Computed values

BeCd2ZnSe4 in #6 by mBJ => calculated band gap E_g 2.18 eV
Mn6GaSn in #187 by DFT-PBE (remark: not the ground state) => ΔH_f 0.09 eV atom⁻¹